Simulation summary

According to RPBE//rev-vdW-DF2, NH3 on Mo(110) with preadsorbed ethylbenzene (1.7 molecules/nm²) (1.75 nm² cell, PhEt: ethylbenzene) (remark: the same calculation in rev-vdW-DF2 missed its lab check on clean surfaces; the search may have missed a lower arrangement of the layer) has a ΔE_ads (negative for stable adsorption) of -0.28 eV.
At the HISS level, a near-interface N dangling bond back-bonded to two Al and one Ga for SiO2 on polar Al0.25Ga0.75N faces (0.8 Å into the Al0.25Ga0.75N from interface 2, the N face, (000-1), of Al0.25Ga0.75N against SiO2, total charge +1, reaction: N-H + H on an anion → bare N + H2) (remark: one path at one site in one model; not checked against measurements) shows an energy of the initial configuration referenced to the lone neutral dangling bond, a free H2 molecule and a hole at the Al0.25Ga0.75N VBM of -5.51 eV.
According to r²SCAN-D4//ωB97X-D3(BJ), the gas-phase dissociative electron attachment e⁻ + ZnH(OEt) → Zn(OEt)⁻ + H (remark: not checked against measurements) has a thermodynamic threshold energy at 0 K of 1.77 eV.
According to vdW-DF2, AlBr3 adsorbed on the clean Cu(111) surface (coverage 1.14 per nm², intact) has a shortest adsorbate–surface Al–Cu distance of 2.69 Å.